First-principles data

Formula, Space group, Functional, Result
orthorhombic RhIr5Al6, "Cmmm, orthorhombic", r2SCAN, n(Rh 4d) per atom summed over filled states 8.5; occupied Rh 4d band center relative to the Fermi level -3.83 eV; n(Ir 5d) per atom summed over filled states 8.2; occupied Ir 5d band center relative to the Fermi level -4.16 eV; n(Al 3p) per atom summed over filled states 2.1; occupied Al 3p band center relative to the Fermi level -5.62 eV
tetragonal Zr4Fe5Al, "P4/mmm, tetragonal", r2SCAN, n(Zr 4d) per atom summed over filled states 3.2; occupied Zr 4d band center relative to the Fermi level -2.16 eV; n(Fe 3d) per atom summed over filled states 6.9; occupied Fe 3d band center relative to the Fermi level -1.87 eV; n(Al 3p) per atom summed over filled states 2.4; occupied Al 3p band center relative to the Fermi level -3.63 eV
orthorhombic Rb2CuP, "Cmcm, orthorhombic", r²SCAN+rVV10, n(Rb 4p) per atom summed over filled states 6.0; occupied Rb 4p band center relative to the valence band maximum -12.44 eV; n(Cu 3d) per atom summed over filled states 9.8; occupied Cu 3d band center relative to the valence band maximum -2.18 eV; n(P 3p) per atom summed over filled states 4.7; occupied P 3p band center relative to the valence band maximum -1.72 eV
Cs3Ag2BaBr9, P-3m1, r²SCAN+rVV10, n(Br 4p) per atom summed over filled states 5.6; occupied Br 4p band center relative to the Fermi level -1.87 eV
monoclinic NaAgS5, "P2/c, monoclinic", r²SCAN+rVV10, n(Ag 4d) per atom summed over filled states 9.8; occupied Ag 4d band center relative to the valence band maximum -3.27 eV; n(S 3p) per atom summed over filled states 4.3; occupied S 3p band center relative to the valence band maximum -3.69 eV
orthorhombic NbNiZn, "Pmma, orthorhombic", r2SCAN, n(Nb 4d) per atom summed over filled states 4.6; occupied Nb 4d band center relative to the Fermi level -2.50 eV; n(Ni 3d) per atom summed over filled states 8.8; occupied Ni 3d band center relative to the Fermi level -2.23 eV; n(Zn 3d) per atom summed over filled states 9.9; occupied Zn 3d band center relative to the Fermi level -7.66 eV
triclinic C14H19N3O3, "P-1, triclinic", r²SCAN+rVV10, n(N 2p) per atom summed over filled states 3.5; occupied N 2p band center relative to the valence band maximum -4.15 eV
EuInI3, Cmcm, r²SCAN+rVV10, n(I 5p) per atom summed over filled states 5.3; occupied I 5p band center relative to the valence band maximum -3.72 eV
monoclinic NaCrZr2F11, "C2/m, monoclinic", r²SCAN+U, n(Cr 3d) per atom summed over filled states 4.2; occupied Cr 3d band center relative to the valence band maximum -1.81 eV; n(Zr 4d) per atom summed over filled states 1.5; occupied Zr 4d band center relative to the valence band maximum -7.65 eV; n(F 2p) per atom summed over filled states 5.6; occupied F 2p band center relative to the valence band maximum -6.52 eV
ScZr2Bi, Cmcm, r2SCAN, n(Bi 6p) per atom summed over filled states 3.9; occupied Bi 6p band center relative to the Fermi level -3.29 eV
monoclinic TlScP2S7, "C2, monoclinic", r²SCAN+rVV10, n(Tl 6s) per atom summed over filled states 2.0; occupied Tl 6s band center relative to the valence band maximum -4.02 eV; n(Tl 6p) per atom summed over filled states 0.7; n(Sc 3d) per atom summed over filled states 1.6; n(P 3p) per atom summed over filled states 2.8; n(S 3p) per atom summed over filled states 4.5
cubic Hf3Sn, "Pm-3m, cubic", r2SCAN, n(Hf 5d) per atom summed over filled states 3.1; occupied Hf 5d band center relative to the Fermi level -1.81 eV; n(Sn 5s) per atom summed over filled states 1.2; occupied Sn 5s band center relative to the Fermi level -8.52 eV; n(Sn 5p) per atom summed over filled states 3.0; occupied Sn 5p band center relative to the Fermi level -3.37 eV